First-principles data

When a Si atom (bonded to O and 3 C) of intact adsorbed SiMe3(OMe) on Ir(111) (clean surface) (coverage 0.98 × 10¹⁴ cm⁻²) is calculated with r2SCAN ΔSCF on r2SCAN+rVV10 geometries (remark: its lab check passed, but had no case like this), the Si 2p3/2 core-electron binding energy (CEBE) from E_F on a scale anchored to one measured line is 100.80 eV.

When a surface Si atom (bonded to H and 3 Si; 0.5 Å below the adsorbate-free surface's top heavy atom) beside reacted B2H6 (rearranged) on Si(100)-p(2×2) (clean, buckled dimers) (coverage 0.85 × 10¹⁴ cm⁻²) is calculated with r2SCAN ΔSCF on r2SCAN+rVV10 geometries (remark: its lab check passed, but had no case like this; other products may be lower), the Si 2p3/2 BE (vs. E_vac of the adsorbate-free surface, one-point calibration to experiment) is 104.87 eV, the ΔE_B(Si 2p3/2) relative to the substrate line is 0.63 eV, the initial-state contribution to the Si 2p3/2 core-level shift relative to the substrate peak is 0.48 eV and the Si 2p3/2 final-state shift vs. the substrate line is 0.15 eV.

We ran r2SCAN ΔSCF on r2SCAN+rVV10 geometries on a Si atom (in C3H9Si; bonded to 3 C, and to O of the surface) of reacted SiMe3(NHSiMe3) (split into C3H9Si (on O) and C3H10NSi (on Zr)) on bare monoclinic ZrO2(-111) (coverage 0.75 per nm²) (remark: its lab check passed, but had no case like this; other products may be lower) and found that its Si 2p3/2 BE (vs. E_vac of the adsorbate-free surface, one-point calibration to experiment) is 105.84 eV.

When a Si atom (in C6H16NSi; bonded to 2 H and N, and to O of the surface) of reacted SiH3(NiPr2) (split into C6H16NSi (on O) and H (on Si)) on amorphous SiO2 after drying, with 1.4 free OH/nm² and exposed, strained Si centers (coverage 0.69 × 10¹⁴ cm⁻²) is calculated with PBEsol ΔSCF on r2SCAN+rVV10 geometries (remark: its lab check passed, but had no case like this; one small patch, and a learned potential made the glass; the surface is metastable, as it has a lower form; other products may be lower), the Si 2p3/2 BE (vs. E_vac of the adsorbate-free surface, one-point calibration to experiment) is 106.73 eV and the ΔE_B(Si 2p3/2) relative to the substrate line is -1.84 eV.

When a Si atom (in C6H14NSi; bonded to N, and to 3 Ru of the surface) of reacted SiH3(NiPr2) (split into C6H14NSi (on Ru) and 3 × H (on Ru)) on Ru(0001) (clean surface) (coverage 0.99 × 10¹⁴ cm⁻²) is calculated with r2SCAN ΔSCF on r2SCAN+rVV10 geometries (remark: its lab check passed, but had no case like this; other products may be lower), the Si 2p3/2 core-electron binding energy (CEBE) from E_F on a scale anchored to one measured line is 99.12 eV.

When a Si atom (bonded to 3 H and Cl, and to O of the surface) of intact adsorbed SiH3Cl on OH-terminated amorphous Al2O3 (7.2 OH nm⁻²) (coverage 0.90 × 10¹⁴ cm⁻²) is calculated with PBEsol ΔSCF on r2SCAN+rVV10 geometries (remark: its lab check passed, but had no case like this; one small patch, and a learned potential made the glass; the surface is metastable, as it has a lower form; a bond of the surface opens), the Si 2p3/2 BE (vs. E_vac of the adsorbate-free surface, one-point calibration to experiment) is 106.36 eV.

When a surface Si atom (bonded to 3 Co and 2 Si, and to Ta of the adsorbate; 0.1 Å above the adsorbate-free surface's top heavy atom) beside reacted Ta(NMe2)5 (split into C8H24N4Ta (on Co and Si) and C2H6N (on Si)) on clean CoSi2(111) surface with Si–Co–Si trilayer termination (coverage 0.91 × 10¹⁴ cm⁻²) is calculated with PBEsol ΔSCF on r2SCAN+rVV10 geometries (remark: its lab check passed, but had no case like this; other products may be lower), the Si 2p3/2 core-electron binding energy (CEBE) from E_F on a scale anchored to one measured line is 98.99 eV and the ΔE_B(Si 2p3/2) relative to the substrate line is -0.59 eV.

When a surface Si atom (bonded to 4 Ni and Si, and to Si of the adsorbate; 0.1 Å above the adsorbate-free surface's top heavy atom) beside reacted SiBr4 (split into Br3Si (on Ni and Si) and Br (on Si)) on bare NiSi(010), in the setting Pnma, whose b is the shortest axis (coverage 0.89 per nm²) is calculated with r2SCAN ΔSCF on r2SCAN+rVV10 geometries (remark: its lab check passed, but had no case like this; the thin slab distorts; the surface is metastable, as it has a lower form; other products may be lower), the Si 2p3/2 core-electron binding energy (CEBE) from E_F on a scale anchored to one measured line is 99.27 eV, the ΔE_B(Si 2p3/2) relative to the substrate line is -0.30 eV, the initial-state contribution to the Si 2p3/2 core-level shift relative to the substrate peak is -0.32 eV and the Si 2p3/2 final-state shift vs. the substrate line is 0.02 eV.

When a surface Si atom (bonded to 3 N, and to N of the adsorbate; 0.2 Å below the adsorbate-free surface's top heavy atom) beside intact adsorbed HNMe2 on bare (0001)-oriented β-Si3N4 surface (coverage 0.67 × 10¹⁴ cm⁻²) is calculated with PBEsol ΔSCF on r2SCAN+rVV10 geometries (remark: its lab check passed, but had no case like this; the surface is metastable, as it has a lower form), the Si 2p3/2 BE (vs. E_vac of the adsorbate-free surface, one-point calibration to experiment) is 106.79 eV and the ΔE_B(Si 2p3/2) relative to the substrate line is 0.07 eV.

We ran RPBE ΔSCF on r2SCAN+rVV10 geometries on a Si atom (in SiH3; bonded to 3 H, and to Si and Ti of the surface) of reacted Si2H6 (split into 2 × SiH3 (on Si and Ti)) on clean (001)-oriented C54 TiSi2 surface (coverage 0.64 × 10¹⁴ cm⁻²) (remark: its lab check passed, but had no case like this; the thin slab distorts; the surface is metastable, as it has a lower form; other products may be lower) and found that its Si 2p3/2 core-electron binding energy (CEBE) from E_F on a scale anchored to one measured line is 100.06 eV and its ΔE_B(Si 2p3/2) relative to the substrate line is 0.98 eV.